DFT results

Task: estimate the r2SCAN+rVV10 result for the reaction [C2H3O2]* + Mo(NMe2)4 → NMe2* + [C2H3O2]Mo(NMe2)3 (Mo(NMe2)4 = tetrakis(dimethylamido)molybdenum) at a full inhibitor layer of acetic acid (bound by AcOH + OH* → C2H3O2* + H2O; 3.4 per nm²) on amorphous SiO2 with 4.1×10¹⁴ OH/cm² (cell footprint 1.45 nm²) (remark: not checked against measurements; an unconfirmed saddle; one patch of a glass that a learned potential made; the slab has a lower form).
Answer: ΔE_TS (vs. separated reactants) -0.15 eV and reaction barrier from the adsorbed state 0.60 eV

Q: What does HSE06-D3(BJ)//r2SCAN+rVV10 give for the reaction [C4H10O3Si]H* + Ru(EtCp)2 → [C4H10O3Si]Ru(EtCp)* + EtCpH (Ru(EtCp)2 = bis(ethylcyclopentadienyl)ruthenium) at a full inhibitor layer of butyltrihydroxysilane (bound by Si(nBu)(OH)3 + NH2* → SiC4H11O3* + NH3; 3.4 per nm²), less one molecule per cell, on a-Si3N4 slab terminated by NH2 (4.3 nm⁻²) and NH (4.3 nm⁻²) (cell footprint 1.16 nm²) (remark: not checked against measurements; its edge-sharing tetrahedra may be unusually reactive; one patch of a glass that a learned potential made; the reference layer relaxed to a lower form; the slab has a lower form)?
A: The ΔE_TS (vs. separated reactants) is 1.29 eV, the reaction barrier from the adsorbed state is 2.58 eV, the final-state energy with products adsorbed, relative to reactants at infinite separation is 0.38 eV and the ΔE_rxn (separated reactants → separated products) is 2.07 eV.

Q: What does rev-vdW-DF2//r2SCAN+rVV10 give for the reaction [C5H7O2]* + Ru(dmbd)(CO)3 → [C5H7O2]Ru(dmbd)(CO)2* + CO (Ru(dmbd)(CO)3 = tricarbonyl(2,3-dimethylbutadiene)ruthenium) at a full inhibitor layer of acetylacetone (enol) (bound by Hacac → C5H7O2* + ½ H2; 2.5 per nm²), less one molecule per cell, on clean (0001) facet of Ru (cell footprint 1.57 nm²) (remark: not checked against measurements; from a constrained structure, not a true saddle; the products lie above the transition state; the top may be a constrained point on the way into the layer)?
A: The ΔE_TS (vs. separated reactants) is -0.18 eV.

Task: estimate the r2SCAN+rVV10 result for the reaction Mo(CO)6 → Mo(CO)5* + CO at a full inhibitor layer of butanoic acid (bound by nPrCOOH + OH* → C4H7O2* + H2O; 4.5 per nm²) on amorphous Al2O3 with 7.2×10¹⁴ OH/cm² (cell footprint 1.11 nm²) (remark: not checked against measurements; a surface atom is drawn up, over an unknown barrier; from a constrained structure, not a true saddle; one patch of a glass that a learned potential made; the slab has a lower form).
Answer: ΔE_TS (vs. separated reactants) 4.42 eV and reaction barrier from the adsorbed state 4.93 eV

Task: estimate the r2SCAN+rVV10 result for the reaction Hf(MeCp)2Me(OMe) → Hf(MeCp)2(OMe)* + Me* (Hf(MeCp)2Me(OMe) = methoxo(methyl)bis(methylcyclopentadienyl)hafnium) at a full inhibitor layer of aniline (bound by aniline → C6H6N* + ½ H2; 5.4 per nm²), less one molecule per cell, on clean (111) facet of Cu (cell footprint 1.48 nm²) (remark: not checked against measurements; a lower path may exist; a surface atom is drawn up, over an unknown barrier; from a constrained structure, not a true saddle).
Answer: ΔE_TS (vs. separated reactants) 1.88 eV, reaction barrier from the adsorbed state 2.50 eV and ΔE_TS, inhibited minus uninhibited surface, each at its best site 2.51 eV

Q: What does rev-vdW-DF2//r2SCAN+rVV10 give for the reaction MoCp2H2 → MoH(C5H5)2* + H* (MoCp2H2 = bis(cyclopentadienyl)dihydridomolybdenum) at a full inhibitor layer of (dimethylamino)trimethylsilane (bound by SiMe3(NMe2) → SiC5H14N* + ½ H2; 2.0 per nm²), less one molecule per cell, on bare W(110) (1.48 nm² cell) (remark: not checked against measurements; from a constrained structure, not a true saddle)?
A: The ΔE_TS (vs. separated reactants) is -3.64 eV, the reaction barrier from the adsorbed state is 0.24 eV and the ΔE_TS, inhibited minus uninhibited surface, each at its best site is 0.84 eV.

Task: estimate the rev-vdW-DF2//r2SCAN+rVV10 result for the reaction [C2H5O]* + Hf(NMe2)4 → NMe2* + [C2H5O]Hf(NMe2)3 (Hf(NMe2)4 = tetrakis(dimethylamido)hafnium) at a full inhibitor layer of ethanol (bound by EtOH → C2H5O* + ½ H2; 6.7 per nm²) on bare TiN(100) (1.78 nm² cell) (remark: not checked against measurements; from a constrained structure, not a true saddle).
Answer: ΔE_TS (vs. separated reactants) 3.97 eV and reaction barrier from the adsorbed state 4.46 eV

Q: What does PBE0-D3(BJ) on r2SCAN+rVV10 geometries give for the reaction Si-N + HF → Si-F + H-N of one molecule with one Si-N bond in hydrogenated amorphous silicon nitride (SiN:H) with 20% H (modelled as Si44N62H26) (at one 1.86 Å bond picked for a low product, with the attacked Si bonded to 4 N, and the leaving N to 3 Si at angles of 120° and 128° to the bond) (remark: barely checked against measurements; the glass is a bond-switching model; probably about 0.2 eV too low, to judge by coupled cluster on molecules)?
A: The barrier height ΔE‡ relative to the infinitely separated molecule and glass is 0.87 eV and the activation energy relative to the molecule's lowest-energy state next to the bond is 0.71 eV.

Task: estimate the rev-vdW-DF2 on r2SCAN+rVV10 geometries result for the reaction Si-C + HF → Si-F + H-C of one molecule with one Si-C bond in hydrogenated amorphous silicon carbonitride (a-SiCN:H, 39 at.% H, Si36N22C28H54 cell) (scission of one 1.92 Å bond chosen for its low-lying transition state, with 2 N and 2 C around the attacked silicon and 1 H and 3 Si around the leaving carbon, whose other bonds lie 93°, 102° and 146° from it) (remark: barely checked against measurements; the glass is a bond-switching model; probably about 0.2 eV too low, to judge by coupled cluster on molecules).
Answer: barrier height ΔE‡ relative to the infinitely separated molecule and glass 0.23 eV and activation energy relative to the molecule's lowest-energy state next to the bond 0.55 eV

Q: What does optB88-vdW//r2SCAN+rVV10 give for the reaction [C4H9O3P]H* + MoCl5 → [C4H9O3P]MoCl4* + HCl at a full inhibitor layer of butylphosphonic acid (bound by BuPO3H2 + OH* → PC4H10O3* + H2O; 5.6 per nm²), less one molecule per cell, on Cu2O(100) surface bearing 5.6 bridging OH groups per nm², representing the native oxide of copper (cell footprint 1.43 nm²) (remark: not checked against measurements; from a constrained structure, not a true saddle; the reference layer relaxed to a lower form; the true top may be higher)?
A: The ΔE_TS (vs. separated reactants) is 0.89 eV.

Task: estimate the r2SCAN+rVV10 result for the reaction [C5H7O2]* + MoO2Cl2 → Cl* + [C5H7O2]MoO2Cl* at a full inhibitor layer of acetylacetone (enol) (bound by Hacac → C5H7O2* + ½ H2; 3.3 per nm²) on clean (110) facet of Mo (cell footprint 1.54 nm²) (remark: not checked against measurements; an unconfirmed saddle).
Answer: ΔE_TS (vs. separated reactants) 0.64 eV